DFT results

Calculations on the calcium nitride CaN6 (#11) with PBEsol (remark: doubtful) yield a direction-averaged hole mass m_h (harmonic mean) of 3.116 m_e. Calculations on the lanthanum silver cadmium arsenide LaAgCdAs2 (#156) with SCAN+rVV10 yield a direction-averaged hole mass m_h (harmonic mean) of 0.181 m_e. Calculations on Sb6WO12 (#148) with PBEsol yield a direction-averaged hole mass m_h (harmonic mean) of 1.117 m_e, a modulus of rigidity (Hill average) of 17.01 GPa, a Young's modulus (Voigt–Reuss–Hill average) of 43.46 GPa, a C11 of 48.51 GPa, a C12 of 20.09 GPa and a C13 of 13.80 GPa. Calculations on the strontium yttrium oxide Sr3Y2O6 (#139) with TASK yield a direction-averaged hole mass m_h (harmonic mean) of 1.455 m_e. Calculations on the yttrium gallium arsenide YGaAs2 (#115) with r2SCAN yield a direction-averaged hole mass m_h (harmonic mean) of 0.645 m_e. With r2SCAN, we obtain for YKSSe (#160) a direction-averaged hole mass m_h (harmonic mean) of 0.556 m_e. With PBEsol, we obtain for the sodium aluminum sulfide NaAlS2 (#5) a direction-averaged hole mass m_h (harmonic mean) of 1.927 m_e, a modulus of rigidity (Hill average) of 5.11 GPa, a Young's modulus (Voigt–Reuss–Hill average) of 13.64 GPa, a Poisson's ratio ν_H in the Hill approximation of 0.334 and an aggregate compressional wave velocity V_P of 3.748 km/s. With PBEsol, we obtain for SnGaAl3As2Se (#8) a direction-averaged hole mass m_h (harmonic mean) of 0.445 m_e, a modulus of rigidity (Hill average) of 30.92 GPa, a Young's modulus (Voigt–Reuss–Hill average) of 78.90 GPa, a highest Γ-point phonon frequency of the simulation cell of 351.1 cm-1, a mixing energy relative to Ga4SnAs2Se and Al4SnAs2Se in the I-42m structure of -0.195 meV atom⁻¹ and a Poisson's ratio ν_H in the Hill approximation of 0.276. Calculations on AlIn4P4As (#44) with LDA yield a direction-averaged hole mass m_h (harmonic mean) of 0.119 m_e. With LDA, we obtain for BaSr8As6 (R-3) a direction-averaged hole mass m_h (harmonic mean) of 0.250 m_e. Calculations on GaAlCa2Sb2O10 (#5) with LDA (remark: doubtful) yield a direction-averaged hole mass m_h (harmonic mean) of 2.200 m_e. With HSE03, we obtain for the potassium copper oxide KCuO (#63) (remark: doubtful) a direction-averaged hole mass m_h (harmonic mean) of 0.972 m_e. Calculations on RbKI2BrCl (#1) with HSE06 (remark: doubtful) yield a direction-averaged hole mass m_h (harmonic mean) of 2.285 m_e. Calculations on Rb2IBrF2 (#63) with r2SCAN yield a direction-averaged hole mass m_h (harmonic mean) of 1.653 m_e, a highest Γ-point phonon frequency of the simulation cell of 268.3 cm-1 and a mixing energy relative to RbBrF and RbIF in the I4/mmm structure of -15.83 meV atom⁻¹. With TASK, we obtain for Al2GaBSb4 (#6) a direction-averaged hole mass m_h (harmonic mean) of 0.148 m_e. With LDA, we obtain for Ir2SbAsSe2 (#4) a direction-averaged hole mass m_h (harmonic mean) of 0.418 m_e.